With GGA-PBEsol, we obtain for cubic AsBa3N in Pm-3m, no. 221 (uniaxial [111] strain of +0.5%) (remark: without LO-TO splitting) an ω_max(Γ) of 118 cm-1.
Calculations on orthorhombic Si2TaTi in Pmmm, no. 47 with GGA-PBEsol (remark: without LO-TO splitting) yield an ω_max(Γ) of 399 cm-1.